At the SG4 level, ordered Hf0.5Ti0.5IrCuGa [P-4m2] shows a volume of 14.4 Å3/atom.
At the DFT (LDA) level, GeHf2 [I4/mcm] (-0.5% uniaxial deformation along [110]) shows a volume of 18.3 Å3/atom.
According to GFN1-xTB (tight binding), As2Ga4NP [Amm2] has a volume of 20.7 Å3/atom.
According to DFT (LDA), ordered In0.5Ga0.5Sb0.75As0.25 [P3m1] (biaxial ε∥ = +1.5%, (0001) plane) has a volume of 30.0 Å3/atom.